{"formula": "Cu5AgNi2", "sg": "Pmm2, No. 25", "case": "(110) slab, 6.2 Å film", "xc": "r2SCAN", "average nearest-neighbor distance ⟨d_NN⟩ [Å]": 2.486, "vertical distance between the film's topmost and bottommost nuclei [Å]": 4.577, "minimum interatomic distance [Å]": 2.434}
{"formula": "Ca2SiGeO6", "sg": "Fm-3m", "xc": "HISS", "electron band mass [m₀]": 0.34}
{"formula": "Ni4Ti3", "sg": "R-3, No. 148", "case": "Pb_Ti, 1 in 12", "xc": "PET-OMat-S (machine-learned potential)", "remark": "doubtful: the cells may differ in a second way, such as a distortion that only some of them made, so their differences needn't come from the stated change", "substitutional energy [eV]": 1.43}
{"formula": "In2Y2SeS5", "sg": "Cm, No. 8", "xc": "optB88-vdW", "electron band mass [m₀]": 0.19}